Simulation summary

AlHMe2 adsorbed on bare TiN(100), adsorbed as the whole molecule, 0.86 per square nanometre; vdW-DF2; shortest bond from adsorbate Al to surface N: 1.96 Å
AlMe2Cl adsorbed on β-Si3N4(10-10) with 4.5 NH2 and 4.5 NH per nm², adsorbed as the whole molecule, 0.76 per square nanometre; r²SCAN+rVV10; shortest bond from adsorbate Al to surface N: 1.99 Å; shortest hydrogen bond (N-H···Cl, from the surface's H to the acceptor): 2.36 Å; largest change in Al-Cl bond length on adsorption: 0.106 Å; largest change in Al-C bond length on adsorption: 0.043 Å
AlMe3 adsorbed on θ-TaN(0001), with a full layer of NH in the places of the next N, adsorbed as the whole molecule, 1.12 per square nanometre; r²SCAN+rVV10 (remark: an idealized termination); shortest bond from adsorbate Al to surface N: 2.05 Å; largest change in Al-C bond length on adsorption: 0.052 Å
AlCl3 adsorbed on a free-standing hexagonal BN monolayer, adsorbed as the whole molecule, 0.74 per square nanometre; r²SCAN+rVV10; shortest bond from adsorbate Al to surface N: 2.15 Å; largest change in Al-Cl bond length on adsorption: 0.044 Å